Compound; Functional; Remark; Decadic logarithm of the maximum rate coefficient in s⁻¹ at 300 °C in 100 Pa of N2
gas-phase reaction Ru(MeCp)2 → Ru(cyclo[C(CH2)CHCHCHCH])(MeCp) + H; a collision-limit estimate on ωB97M(2)//PBE0-D3(BJ) with Lindemann falloff; not checked against measurements; -18.4
gas-phase reaction NbH3Cp2 → NbH3Cp + Cp; a collision-limit estimate on ωB97M-V//PBE0-D3(BJ) with Lindemann falloff; not checked against measurements; -19.8